BaCuScSe₂Te (Cmcm, #63)
functional: r2SCAN and r2SCAN+rVV10
static dielectric constant ε0: 20

CoMg₂O₈V₂ (Cmce, #64)
functional: r2SCAN+U and HSE06
static dielectric constant ε0: 9

α-As₂BaZn₂
functional: r2SCAN
static dielectric constant ε0: 23

H₆OsSr₂ (Fm3̄m, #225)
functional: r2SCAN
static dielectric constant ε0: 10

CoO2 (C2/m)
functional: r2SCAN+U+rVV10 and HSE06
static dielectric constant ε0: 12

FePO4 (Cmcm)
functional: PBEsol+U
static dielectric constant ε0: 15

BaSr4Au2O8 (I4/mmm)
functional: r2SCAN
static dielectric constant ε0: 13

gadolinium ferrite perovskite
functional: r2SCAN+U and HSE06
static dielectric constant ε0: 26